DFT results

Boltzmann equation in r2SCAN run on Zn3BeS4 (I-42m), temperature: 300 finished: directionally averaged lattice thermal conductivity κL at 300 K from the r2SCAN phonon BTE = 18.77 W/mK, smallest principal value of the lattice thermal conductivity tensor at 300 K calculated with the r²SCAN functional = 18.4 W/mK, lattice thermal conductivity anisotropy ratio κ_max/κ_min at 300 K (BTE, r2SCAN) = 1.06, average phonon linewidth-to-frequency ratio at 300 K from the Boltzmann transport equation with r2SCAN = 0.74 %, Wigner coherence term as a fraction of the total lattice thermal conductivity at 300 K (r2SCAN, Boltzmann transport) = 0.55 %
r2SCAN+rVV10 run on K3In4Bi4 (011) (Immm) finished: γ_surf = 0.4 J/m2
r2SCAN+rVV10 run on Hg2GeSiAs4 (I-4) finished: formation enthalpy = 0.0 eV/atom
HSE run on CuInSiTe4 (I-4) finished: calculated lowest direct bandgap = 1.90 eV